First-principles data

[transition-state theory on rev-vdW-DF2//r2SCAN+rVV10 (no better than guessing on published processes)] pristine TiN(100) against an amorphous SiO2 surface carrying 4.1 OH groups per nm², initial uptake of MoCl5 after the inhibitor hexafluoroacetylacetone (enol) (100 Pa; a layer with a one-molecule gap in each cell wherever it stays), partial pressure of the precursor: 10 Pa (remark: this method missed its lab check on sticking probabilities; first steps on ideal surfaces, not a film's selectivity; one patch of a glass that a learned potential made; the slab has a lower form; this approach missed its lab check on selectivity; uptake on SiO2 may be too low; uptake on TiN(100) may be too high): log10 of the uptake rate on TiN(100) over that on SiO2 (250 °C) = 2.0, log10 of the uptake rate on TiN(100) over that on SiO2 (400 °C) = 2.5, log10 of the uptake rate on TiN(100) over that on SiO2 (550 °C) = 2.8